First-principles data

With DFT-r2SCAN, we obtain for intermetallic Hf₃Cu₄Sn₂ (P6̄2m) a bulk modulus K of 134 GPa.
Calculations on intermetallic BaNiIn₂ (Cmcm) with DFT-r2SCAN yield a bulk modulus K of 47 GPa.